Calculated properties

According to RPBE on rescaled r²SCAN geometries, a P interstitial defect in rhodium (Rh) (Fm-3m) (P_PH<sub>3</sub> = P_H<sub>2</sub> = 1 bar, solid solution only, compounds not considered) (remark: not checked against measurements) has a log10 of the solubility in P atoms per host atom (100 °C) of -7.9, a log10 of the solubility in P atoms per host atom (400 °C) of -4.2 and a log10 of the solubility in P atoms per host atom (800 °C) of -2.4.